DFT results

compound	system	theory	remark	result
an isolated pair of neutral H and Kr atoms	lowest electronic state found, head-on collision, by centre-of-mass energy	scalar-relativistic LDA	not checked against measurements	internuclear separation at closest approach for E = 1000 eV 0.1728 Å; internuclear separation at closest approach for E = 3000 eV 0.0903 Å
an isolated pair of neutral Ta and Ir atoms	lowest electronic state found, head-on collision, by centre-of-mass energy	scalar-relativistic Hartree-Fock	not checked against measurements	internuclear separation at closest approach for E = 300 eV 0.987 Å; internuclear separation at closest approach for E = 1000 eV 0.762 Å; internuclear separation at closest approach for E = 3000 eV 0.580 Å
Si–Fe pair (neutral atoms, isolated)	lowest electronic state found, head-on collision, by centre-of-mass energy	scalar-relativistic PBE0	not checked against measurements	internuclear separation at closest approach for E = 1 eV 1.641 Å; internuclear separation at closest approach for E = 3 eV 1.545 Å; internuclear separation at closest approach for E = 10 eV 1.353 Å; internuclear separation at closest approach for E = 30 eV 1.130 Å; internuclear separation at closest approach for E = 100 eV 0.885 Å; internuclear separation at closest approach for E = 300 eV 0.671 Å
Os–Bi pair (neutral atoms, isolated)	lowest electronic state found, head-on collision, by centre-of-mass energy	scalar-relativistic Hartree-Fock	not checked against measurements	internuclear separation at closest approach for E = 300 eV 1.056 Å; internuclear separation at closest approach for E = 1000 eV 0.798 Å; internuclear separation at closest approach for E = 3000 eV 0.599 Å
an isolated pair of neutral Sc and Cu atoms	lowest electronic state found, head-on collision, by centre-of-mass energy	scalar-relativistic r2SCAN	not checked against measurements	internuclear separation at closest approach for E = 1000 eV 0.514 Å; internuclear separation at closest approach for E = 3000 eV 0.3488 Å
Pd–Lu pair (neutral atoms, isolated)	lowest electronic state found, head-on collision, by centre-of-mass energy	scalar-relativistic LDA	not checked against measurements	internuclear separation at closest approach for E = 1 eV 1.729 Å; internuclear separation at closest approach for E = 3 eV 1.677 Å; internuclear separation at closest approach for E = 10 eV 1.556 Å; internuclear separation at closest approach for E = 30 eV 1.385 Å; internuclear separation at closest approach for E = 100 eV 1.153 Å; internuclear separation at closest approach for E = 300 eV 0.936 Å
Mn–Kr pair (neutral atoms, isolated)	lowest electronic state found, head-on collision, by centre-of-mass energy	scalar-relativistic CCSD(T)	not checked against measurements	internuclear separation at closest approach for E = 1 eV 2.462 Å; internuclear separation at closest approach for E = 3 eV 2.032 Å; internuclear separation at closest approach for E = 10 eV 1.656 Å; internuclear separation at closest approach for E = 30 eV 1.346 Å; internuclear separation at closest approach for E = 100 eV 1.043 Å; internuclear separation at closest approach for E = 300 eV 0.805 Å
Tc–Tl pair (neutral atoms, isolated)	lowest electronic state found, head-on collision, by centre-of-mass energy	scalar-relativistic CCSD(T)	not checked against measurements; lacks spin-orbit coupling, which matters here	internuclear separation at closest approach for E = 1 eV 2.169 Å; internuclear separation at closest approach for E = 3 eV 2.028 Å; internuclear separation at closest approach for E = 10 eV 1.808 Å; internuclear separation at closest approach for E = 30 eV 1.550 Å; internuclear separation at closest approach for E = 100 eV 1.249 Å
Ni–Nb pair (neutral atoms, isolated)	lowest electronic state found, head-on collision, by centre-of-mass energy	scalar-relativistic CCSD(T)	not checked against measurements	internuclear separation at closest approach for E = 1 eV 1.702 Å; internuclear separation at closest approach for E = 3 eV 1.575 Å; internuclear separation at closest approach for E = 10 eV 1.421 Å; internuclear separation at closest approach for E = 30 eV 1.238 Å; internuclear separation at closest approach for E = 1000 eV 0.601 Å; internuclear separation at closest approach for E = 3000 eV 0.4215 Å
O–Pb pair (neutral atoms, isolated)	lowest electronic state found, head-on collision, by centre-of-mass energy	scalar-relativistic LDA	not checked against measurements; lacks spin-orbit coupling, which matters here	internuclear separation at closest approach for E = 1 eV 1.450 Å; internuclear separation at closest approach for E = 3 eV 1.414 Å; internuclear separation at closest approach for E = 10 eV 1.321 Å; internuclear separation at closest approach for E = 30 eV 1.172 Å; internuclear separation at closest approach for E = 100 eV 0.943 Å
an isolated pair of neutral Cl and Sc atoms	lowest electronic state found, head-on collision, by centre-of-mass energy	scalar-relativistic PBE0	not checked against measurements	internuclear separation at closest approach for E = 1000 eV 0.4622 Å; internuclear separation at closest approach for E = 3000 eV 0.3011 Å
Nb–La pair (neutral atoms, isolated)	lowest electronic state found, head-on collision, by centre-of-mass energy	scalar-relativistic Hartree-Fock	not checked against measurements	internuclear separation at closest approach for E = 3 eV 2.051 Å; internuclear separation at closest approach for E = 10 eV 1.781 Å; internuclear separation at closest approach for E = 30 eV 1.532 Å; internuclear separation at closest approach for E = 100 eV 1.247 Å; internuclear separation at closest approach for E = 300 eV 0.978 Å; internuclear separation at closest approach for E = 1000 eV 0.712 Å
W–Au pair (neutral atoms, isolated)	lowest electronic state found, head-on collision, by centre-of-mass energy	scalar-relativistic LDA	not checked against measurements	internuclear separation at closest approach for E = 1000 eV 0.772 Å; internuclear separation at closest approach for E = 3000 eV 0.585 Å
Rb–Ag pair (neutral atoms, isolated)	lowest electronic state found, head-on collision, by centre-of-mass energy	scalar-relativistic LDA	not checked against measurements	internuclear separation at closest approach for E = 1000 eV 0.670 Å; internuclear separation at closest approach for E = 3000 eV 0.4736 Å
an isolated pair of neutral Lu and Ir atoms	lowest electronic state found, head-on collision, by centre-of-mass energy	scalar-relativistic MP2	not checked against measurements; lacks spin-orbit coupling, which matters here; far from CCSD(T), as second order isn't enough	internuclear separation at closest approach for E = 1 eV 1.667 Å; internuclear separation at closest approach for E = 3 eV 1.632 Å
an isolated pair of neutral Be and C atoms	lowest electronic state found, head-on collision, by centre-of-mass energy	scalar-relativistic MP2	not checked against measurements	internuclear separation at closest approach for E = 1000 eV 0.1584 Å; internuclear separation at closest approach for E = 3000 eV 0.0754 Å
B–Cs pair (neutral atoms, isolated)	lowest electronic state found, head-on collision, by centre-of-mass energy	scalar-relativistic CCSD(T)	not checked against measurements	internuclear separation at closest approach for E = 1 eV 2.013 Å; internuclear separation at closest approach for E = 3 eV 1.796 Å; internuclear separation at closest approach for E = 10 eV 1.487 Å; internuclear separation at closest approach for E = 30 eV 1.208 Å; internuclear separation at closest approach for E = 100 eV 0.901 Å; internuclear separation at closest approach for E = 300 eV 0.640 Å
Mg–Cu pair (neutral atoms, isolated)	lowest electronic state found, head-on collision, by centre-of-mass energy	scalar-relativistic CCSD(T)	not checked against measurements	internuclear separation at closest approach for E = 1000 eV 0.4402 Å; internuclear separation at closest approach for E = 3000 eV 0.2909 Å
Ir–Pt pair (neutral atoms, isolated)	lowest electronic state found, head-on collision, by centre-of-mass energy	scalar-relativistic ωB97M-V	not checked against measurements	internuclear separation at closest approach for E = 1000 eV 0.779 Å; internuclear separation at closest approach for E = 3000 eV 0.589 Å
Ne–Br pair (neutral atoms, isolated)	lowest electronic state found, head-on collision, by centre-of-mass energy	scalar-relativistic LDA	not checked against measurements	internuclear separation at closest approach for E = 1 eV 1.973 Å; internuclear separation at closest approach for E = 3 eV 1.729 Å; internuclear separation at closest approach for E = 10 eV 1.423 Å; internuclear separation at closest approach for E = 30 eV 1.136 Å; internuclear separation at closest approach for E = 100 eV 0.875 Å; internuclear separation at closest approach for E = 300 eV 0.664 Å
Ca–Ge pair (neutral atoms, isolated)	lowest electronic state found, head-on collision, by centre-of-mass energy	scalar-relativistic MP2	not checked against measurements	internuclear separation at closest approach for E = 1000 eV 0.526 Å; internuclear separation at closest approach for E = 3000 eV 0.3576 Å
H–Sc pair (neutral atoms, isolated)	lowest electronic state found, head-on collision, by centre-of-mass energy	scalar-relativistic Hartree-Fock	not checked against measurements	internuclear separation at closest approach for E = 1000 eV 0.138 Å; internuclear separation at closest approach for E = 3000 eV 0.0658 Å
Cr–Os pair (neutral atoms, isolated)	lowest electronic state found, head-on collision, by centre-of-mass energy	scalar-relativistic ωB97M-V	not checked against measurements	internuclear separation at closest approach for E = 300 eV 0.844 Å; internuclear separation at closest approach for E = 1000 eV 0.637 Å; internuclear separation at closest approach for E = 3000 eV 0.4587 Å
Na–Ru pair (neutral atoms, isolated)	lowest electronic state found, head-on collision, by centre-of-mass energy	scalar-relativistic r2SCAN	not checked against measurements	internuclear separation at closest approach for E = 1000 eV 0.4926 Å; internuclear separation at closest approach for E = 3000 eV 0.3241 Å
Mg–In pair (neutral atoms, isolated)	lowest electronic state found, head-on collision, by centre-of-mass energy	scalar-relativistic ωB97M-V	not checked against measurements	internuclear separation at closest approach for E = 1000 eV 0.520 Å; internuclear separation at closest approach for E = 3000 eV 0.3498 Å
Ca–Fe pair (neutral atoms, isolated)	lowest electronic state found, head-on collision, by centre-of-mass energy	scalar-relativistic CCSD(T)	not checked against measurements	internuclear separation at closest approach for E = 3000 eV 0.3331 Å
Si–Nb pair (neutral atoms, isolated)	lowest electronic state found, head-on collision, by centre-of-mass energy	scalar-relativistic MP2	not checked against measurements	internuclear separation at closest approach for E = 1000 eV 0.518 Å; internuclear separation at closest approach for E = 3000 eV 0.3458 Å
Ge–Os pair (neutral atoms, isolated)	lowest electronic state found, head-on collision, by centre-of-mass energy	scalar-relativistic PBE0	not checked against measurements; lacks spin-orbit coupling, which matters here	internuclear separation at closest approach for E = 1 eV 1.758 Å; internuclear separation at closest approach for E = 3 eV 1.700 Å; internuclear separation at closest approach for E = 10 eV 1.569 Å; internuclear separation at closest approach for E = 30 eV 1.381 Å; internuclear separation at closest approach for E = 100 eV 1.127 Å
an isolated pair of neutral Mo and Cs atoms	lowest electronic state found, head-on collision, by centre-of-mass energy	scalar-relativistic r2SCAN	not checked against measurements	internuclear separation at closest approach for E = 1 eV 2.437 Å; internuclear separation at closest approach for E = 3 eV 2.158 Å; internuclear separation at closest approach for E = 10 eV 1.841 Å; internuclear separation at closest approach for E = 30 eV 1.561 Å; internuclear separation at closest approach for E = 100 eV 1.256 Å; internuclear separation at closest approach for E = 300 eV 0.980 Å
O–As pair (neutral atoms, isolated)	lowest electronic state found, head-on collision, by centre-of-mass energy	scalar-relativistic MP2	not checked against measurements	internuclear separation at closest approach for E = 1000 eV 0.4039 Å; internuclear separation at closest approach for E = 3000 eV 0.2594 Å
Co–W pair (neutral atoms, isolated)	lowest electronic state found, head-on collision, by centre-of-mass energy	scalar-relativistic Hartree-Fock	not checked against measurements; lacks spin-orbit coupling, which matters here	internuclear separation at closest approach for E = 10 eV 1.673 Å; internuclear separation at closest approach for E = 30 eV 1.329 Å; internuclear separation at closest approach for E = 100 eV 1.061 Å
an isolated pair of neutral Ru and Te atoms	lowest electronic state found, head-on collision, by centre-of-mass energy	scalar-relativistic CCSD(T)	not checked against measurements	internuclear separation at closest approach for E = 1 eV 1.925 Å; internuclear separation at closest approach for E = 3 eV 1.848 Å; internuclear separation at closest approach for E = 10 eV 1.690 Å; internuclear separation at closest approach for E = 30 eV 1.488 Å; internuclear separation at closest approach for E = 100 eV 1.226 Å